PBEsol run on Sc2AsS (R-3m) finished: magnetic moment = 0.00 μB per atom
r²SCAN run on CoTiSi(112) slab (Pnma) finished: surface energy per unit area = 2.39 J/m²
r²SCAN run on CuPd5Mg2 (Pbam) finished: shear elastic modulus = 38 GPa, Young modulus = 104 GPa
r²SCAN run on WTa12Bi3O36 (P1) finished: volumetric mass density = 8.83 g/cm³, energy above the lowest-energy combination of other phases = 84 meV atom⁻¹, crystal binding energy relative to isolated atoms = 6.83 eV atom⁻¹
r²SCAN run on In5Ge (Cmmm) finished: magnetic moment = 0.00 μB per atom
r²SCAN run on spinel MgSc2Se4 (Fd-3m), (100) surface (remark: may be polar) finished: surface energy per unit area = 0.71 J/m²
r2SCAN+rVV10 run on Ce2Te5 (Cmcm) (remark: the magnetic order is undecided) finished: magnetic moment = 0.26 μB per atom
r²SCAN run on Zr2TaC3 (I4/mmm), (110) surface finished: work function Φ = 3.48 eV
r²SCAN run on TiNi2O4 (Fd-3m) finished: orientationally averaged coefficient of linear thermal expansion αL at 300 K from fully quasiharmonic r²SCAN calculations = 6.5 10⁻⁶/K, absolute ratio of negative- to positive-Grüneisen mode contributions to thermal expansion at 300 K, calculated with r²SCAN = 1 %
r²SCAN run on OsScSi (Pnma) finished: incompressibility = 180 GPa
r²SCAN run on LaPd5Sn3 (Cmcm) finished: E_f = -0.63 eV atom⁻¹
r2SCAN+rVV10 run on Hg3BeTe4 (P-43m) finished: E_f = -0.21 eV atom⁻¹
HSE06 run on SrGaAlSe4 (P4/nbm) finished: calculated min. direct gap = 3.08 eV, bandgap calculated with spin–orbit coupling (SOC) = 2.68 eV
r2SCAN+rVV10 run on La5AsS4 (C2/m) finished: shear elastic modulus = 44 GPa, Young modulus = 113 GPa
r²SCAN run on SnAg2Lu2(100) slab (P4/mbm) finished: surface energy per unit area = 1.13 J/m²
RPBE run on Pd5B2(111) slab (C2/c) finished: work function Φ = 4.32 eV
r2SCAN+rVV10, against HSE06's band edges run on ordered Cd0.5Zn0.5SnSb2 (I-4), H interstitial finished: H⁺ interstitial formation energy at the valence band edge = 1.44 eV
r²SCAN run on Sc3Ga5O12 (Cm) finished: volumetric mass density = 4.89 g/cm³, energy above the lowest-energy combination of other phases = 11 meV atom⁻¹, crystal binding energy relative to isolated atoms = 5.76 eV atom⁻¹
G₀W₀@r2SCAN (with r2SCAN's spin-orbit coupling added) run on Bi2Pb5S8 (C2/m) finished: calculated lowest direct G₀W₀ quasiparticle gap including SOC = 0.64 eV, calculated difference between the direct and fundamental band gaps (G0W0+SOC) = 0.00 eV
r2SCAN+rVV10 run on Ga2GeSe (P-4m2), (112) surface finished: IP = 5.10 eV
r2SCAN, against HSE06's band edges run on Zr2ON2 (C2/m), S interstitial finished: donor ionization energy = 0.80 eV, acceptor transition level relative to the valence band maximum = 2.09 eV, ionisation energy of the defect's deepest level with respect to the closer band edge = 1.38 eV
r²SCAN run on AlAg2Sr2(110) slab (Fdd2) finished: surface energy per unit area = 0.66 J/m²
G₀W₀@r2SCAN, with the vacuum from r2SCAN run on BiPbO2Cl(010) slab (Cmcm) finished: E_vac − E_VBM at the G0W0 level = 7.60 eV, G0W0 electron affinity = 4.11 eV
r²SCAN run on ZnTa2O6 (Pbcn) finished: incompressibility = 182 GPa
HSE06 run on ZnMg2O3 (P-3m1) finished: calculated band gap = 4.97 eV
the study of a defect (r2SCAN, against HSE06's band edges) run on PdMgSm2O6 (P2_1/c), Co atom occupying a Pd lattice site finished: E_f(defect) at EF = (EV + EC)/2 for the most favorable chemical potentials = 0.28 eV
the study of adsorption in HSE06 (starting from r2SCAN's structures) run on Nb2O5(023) slab (Cmcm) finished: adsorption energy E_ads of CO calculated with the HSE06 hybrid functional = -0.43 eV
r²SCAN run on CuGeAsTe (Pca21), neutral Te vacancy finished: net moment change per monovacancy (ΔM_vac) = 0.00 Bohr magnetons
r²SCAN run on Ni6SiAs (P4/mmm) finished: E_f = -0.28 eV atom⁻¹
HSE06+D3 run on GaInZnO4 (P2_1/m) finished: E_f = -1.78 eV atom⁻¹
r2SCAN+rVV10 run on Pd6Se (Pnma), (101) surface finished: work function Φ = 4.96 eV
the study of adsorption in HSE06+D4 (starting from r2SCAN's structures) run on Cu2YP2(10-11) slab (P-3m1) finished: hydrogen adsorption energy E_ads at the HSE06-D4 level = -0.55 eV